Simulation summary

Within HSE06, (Li, Ti)-codoped w-GaN with Li on 2.08% and Ti on 4.17% of cation sites (no applied stress, one SQS realization with cell contents Ga45Ti2LiN48) (remark: not checked against measurements) is found to have a lattice constant a of 3.191 Å and a lattice constant c of 5.175 Å.

polar orthorhombic (Pca21) HfO2 with N on 3.12% of the anion sites and compensating vacancies on 1.56% of the O sites (stress-free, Hf32O61N2 cell, uniform polarization reversal with the polar and spacer layers swapping roles) was studied in r2SCAN+rVV10 (remark: not checked against measurements; another path to the same state is lower), where its switching barrier equals 113.9 meV per formula unit.

Within r2SCAN+rVV10, Cl/Mo(100) with 20.2 Cl atoms nm⁻² adsorbed on the originally clean surface (0.79 nm² supercell) (remark: a rebuilt layer, which a real surface needn't reach; from a provisional projection; r2SCAN+rVV10's magnetism here may be an artefact) is found to have a mean Cl-Mo ICOHP (added Cl bonded to 2 Mo) of -2.70 eV and a mean Cl-Mo bond order ICOBI (added Cl bonded to 2 Mo) of 0.44.

Si-O bond cleavage in Si(OH)2F-OH by HF in aqueous solution (explicit solvation by 3 further H2O, 1 mol dm⁻³ etchant, by an associative mechanism) was studied in PBE0-D3(BJ)/SMD//B3LYP-D4 (remark: this method missed its lab check; the change with temperature is unreliable), where its log10 of the Eyring rate per bond in s⁻¹ (80 °C, 1 mol/L of etchant) equals 5.5.

Within r2SCAN, a Ga atom (with a share of the trapped electrons; neighbours O at 1.89, 1.89 and 1.99 Å; nearest metal Zn at 2.50 Å; 1.43 Å from the defect) at an O vacancy holding one H (charge -1; as H on metal; the missing O was bonded to 2 Ga and 1 Zn; nearest metals Zn at 1.4 Å, Ga at 1.4 Å, Ga at 2.0 Å, Zn at 3.4 Å and Zn at 3.7 Å) in amorphous InGaZnO4 (cooled at 3 K/ps) (remark: not checked against measurements; a learned potential made the glass; it may ionize in a larger cell; metals trap two of the electrons, and in HSE06 such forms are almost never as stable as charge +1; without the cell's charged background, about 0.2 eV higher per unit of positive charge; with the core hole its sign may differ) is found to have an initial-state Ga 1s binding-energy shift (relative to its element's mean in the defect-free film) of -0.33 eV and an initial-state Ga 1s binding-energy shift (relative to the same atom without the defect) of 0.04 eV.

Within scalar-relativistic PBE0, a single gas-phase pair of neutral Fe and Ga atoms (head-on approach along the lowest potential curve found, at the stated c.m. energy) (remark: not checked against measurements) is found to have a distance of closest approach (at 1000 eV) of 0.535 Å and a distance of closest approach (at 3000 eV) of 0.3807 Å.

gas-phase bond cleavage in MoOF3⁻ yielding MoOF2 + F⁻ was studied in ωB97M-V//ωB97X-D3(BJ) (remark: not checked against measurements), where its dissociation energy at 0 K equals 3.65 eV.

Within transition-state theory on r2SCAN+rVV10, the reaction Ta(NMe2)5 → Ta(NMe2)4* + NMe2* (Ta(NMe2)5 = pentakis(dimethylamido)tantalum) at a full inhibitor layer of bis(dimethylamino)dimethylsilane (bound by SiMe2(NMe2)2 → SiC6H17N2* + ½ H2; 1.9 per nm²) on clean (0001) facet of Ru (surface cell area 1.57 nm², p = 10 Pa) (remark: not checked against measurements; a product has no bond to the surface, and might desorb; an unconfirmed saddle; the inhibitors move aside, over an unknown barrier; the product can fall back, so it assumes a further step that takes 1 s; with estimated vibrations) is found to have a log10 of the net rate per site in s⁻¹, ignoring competing reactions (150 °C) of -27.9, a log10 of the net rate per site in s⁻¹, ignoring competing reactions (250 °C) of -26.0 and a log10 of the net rate per site in s⁻¹, ignoring competing reactions (350 °C) of -24.9.

An In atom (with a share of the trapped electrons; neighbours O at 2.21, 2.28, 2.32, 2.33 and 2.36 Å; nearest metal Ga at 3.23 Å; 1.97 Å from the defect) at an O vacancy (charge 0; the missing O was bonded to 3 In and 1 Zn; nearest metals In at 1.9 Å, In at 2.0 Å, In at 2.4 Å, Zn at 2.7 Å and Ga at 3.6 Å) in amorphous In-Ga-Zn oxide (In:Ga:Zn = 4:1:1) was studied in HSE06 ΔSCF on r2SCAN geometries (remark: not checked against measurements; a learned potential made the glass; it may ionize in a larger cell), where its core-level In 3d binding-energy shift (relative to its element's mean in the defect-free film) equals -0.57 eV.

An In atom (bonded to 6 O; 3.06 Å from the defect) at interstitial H (charge -1; as H on metal; nearest metals Ga at 1.7 Å, In at 2.3 Å, Ga at 2.5 Å, In at 2.8 Å and In at 3.1 Å) in amorphous indium gallium oxide with an atomic In:Ga ratio of 1:5 was studied in HSE06 on r2SCAN geometries (remark: such values missed their lab check, which had only other elements; a learned potential made the glass; usually not the lowest form at this charge), where its quadrupole coupling C_Q of ¹¹⁵In equals -163 MHz.

Within scalar-relativistic r2SCAN, a single gas-phase pair of neutral He and N atoms (spin-polarized (unrestricted), lowest state found) is found to have a net number of unpaired spins (0.6 Å apart) of 1, a net number of unpaired spins (0.7 Å apart) of 1, a net number of unpaired spins (0.8 Å apart) of 1, a net number of unpaired spins (0.9 Å apart) of 1, a net number of unpaired spins (1 Å apart) of 1 and a net number of unpaired spins (1.1 Å apart) of 1.

Within HSE06 on r2SCAN+rVV10 geometries, polar orthorhombic (Pca21) HfO2 with N on 6.25% of the anion sites and compensating vacancies on 3.12% of the O sites (zero stress, Hf32O58N4 supercell, homogeneous switching with the polar and spacer layers exchanging roles) (remark: not checked against measurements) is found to have a switching barrier of 55.1 meV per formula unit.

Within ωB97X-D3(BJ), gaseous SnOCl (name: chlorooxotin) is found to have a harmonic wavenumber (mode 1 of 3 in ascending order) of 132 cm-1, a harmonic wavenumber (mode 2 of 3 in ascending order) of 367 cm-1 and a harmonic wavenumber (mode 3 of 3 in ascending order) of 580 cm-1.

Within ωB97M-V/SMD//B3LYP-D4, the intermediate in the aqueous cleavage of the Si-N bond of Si(OH)3-NHSiH3 (a cluster model of silicon nitride) by acetic acid (3 further explicit waters, etchant at 1 mol/L, associative path; at this point: adduct) is found to have a Si-N Wiberg bond order (bond to the leaving group) of 0.41, an intrinsic atomic orbital charge on the central Si of 1.84 e and an intrinsic atomic orbital charge on the leaving N of -0.94 e.

the second intermediate in the aqueous cleavage of the Si-O bond of Si(NH2)3-OSiH3 (a cluster model of silicon oxynitride) by HF with H3O⁺ (3 further explicit waters, etchant at 1 mol/L, its parts already together, associative path; at this point: adduct) was studied in ωB97M-V/SMD//B3LYP-D4, where its Si-O Wiberg bond order (bond to the leaving group) equals 0.70, its intrinsic atomic orbital charge on the central Si equals 1.86 e, its intrinsic atomic orbital charge on the leaving O equals -1.02 e and its Si-F Wiberg bond order (new bond) equals 0.59.

Within HSE06, the (V_O + C_O) complex in α-aluminum(III) oxide (lowest-energy structure taken separately for each charge) (remark: not checked against measurements) is found to have a change in formation energy at a hydrostatic volume change of -1.5% (charge 0) of 193 meV, a change in formation energy at a hydrostatic volume change of +1.5% (charge 0) of -201 meV, a change in formation energy at -2% biaxial strain in the (001) plane (charge 0) of 193 meV, a change in formation energy at +2% biaxial strain in the (001) plane (charge 0) of -323 meV, a change in formation energy at -1% strain under uniaxial stress along [100] in the most favourable orientation (charge 0) of -39 meV and a change in formation energy at +1% strain under uniaxial stress along [100] in the most favourable orientation (charge 0) of -142 meV.